First-principles data

Crystal  Case  Theory  Remark  σ_peak (O K-edge absorption, 1st of 3 peaks) [Mb]  σ_abs at O K-edge peak 2 of 3 [Mb]  Maximum cross-section of the 3rd of 3 peaks in the O K-edge absorption spectrum [Mb]
am-InGaZnO₄  O atom (neighbours Ga at 1.90 Å (which has 4 O), Zn at 2.04 Å (5 O), Zn at 2.12 Å (5 O), In at 2.17 Å (6 O)), pristine, quenched model 5, 1 eV broadening, energies calibrated against the measured ZnO peak  r2SCAN with half a core hole  not checked against measurements; a learned potential made the glass  1.31  1.01  0.86
amorphous phase of In-Ga-Zn-O with 1:3:2 cation stoichiometry  O atom (of a hydroxyl; neighbours Zn at 2.04 Å (which has 4 O), In at 2.13 Å (5 O), Zn at 2.36 Å (5 O); H at 0.971 Å; 0.97 Å from the defect) at interstitial H (charge +1; as a hydroxyl; nearest metals Zn at 2.4 Å, Zn at 2.5 Å, In at 2.6 Å, Zn at 2.7 Å and Zn at 3.0 Å), smeared by 1 eV, energy axis anchored to the peak position measured for ZnO  r2SCAN with half a core hole  not checked against measurements; a learned potential made the glass  1.29  1.04  0.49